## the reaction Mo(CH2CHCH2)4* → Mo(CH2CHCH2)3* + CH2CHCH2* on Mo(110) precovered with 9.1 NH per nm², 1.75 nm² cell
harmonic transition-state theory on RPBE//rev-vdW-DF2 results
remark: the layer rearranges into a higher form than its reference, and a lower one may exist; the layer has a lower arrangement that the search missed; may be too fast, as any rise to the separated fragments isn't counted; the reactant is unbound in this method, so this means little
200 °C forward rate constant, log10(k/s⁻¹): 5.6
300 °C forward rate constant, log10(k/s⁻¹): 7.0
400 °C forward rate constant, log10(k/s⁻¹): 8.0

## the reaction chd* → cyclo[CH2CHCHCHCHCH]* + H* on Rh(111) precovered with 2.5 Me-amd per nm², 1.57 nm² cell, Me-amd: N,N'-dimethylacetamidinate, chd: 1,3-cyclohexadiene
harmonic transition-state theory on RPBE//rev-vdW-DF2 results
remark: may be too fast, as any rise to the separated fragments isn't counted; the reactant is unbound in this method, so this means little
200 °C forward rate constant, log10(k/s⁻¹): 9.5
300 °C forward rate constant, log10(k/s⁻¹): 10.1
400 °C forward rate constant, log10(k/s⁻¹): 10.5

## reaction Ru(CH2CHCH2)2(cod)* + O* → Ru(CH2CHCH2)(CH2CCH2)(cod)* + OH* on Ru(0001) precovered with 7.5 O per nm², 1.59 nm² cell, cod: 1,5-cyclooctadiene
harmonic transition-state theory on RPBE//rev-vdW-DF2 results
remark: may be too fast, as any rise to the separated fragments isn't counted
log10(k_f/s⁻¹) at 200 °C, per site at unit coverages: -3.3
log10(k_f/s⁻¹) at 300 °C, per site at unit coverages: -0.5
log10(k_f/s⁻¹) at 400 °C, per site at unit coverages: 1.5

## the reaction Ir(hfac)(CO)2* → Ir(hfac)(CO)* + CO* on Ir(111) precovered with 7.4 Si per nm², 1.61 nm² cell, hfac: hexafluoroacetylacetonate
harmonic transition-state theory on r2SCAN+rVV10//rev-vdW-DF2 results
remark: the same calculation in rev-vdW-DF2 missed its lab check on clean surfaces' barriers; the surface itself rearranges; the barrier may be too high, as the path starts above the reactants' lowest state; may be too fast, as any rise to the separated fragments isn't counted
200 °C forward rate constant, log10(k/s⁻¹): -5.3
300 °C forward rate constant, log10(k/s⁻¹): -1.9
400 °C forward rate constant, log10(k/s⁻¹): 0.6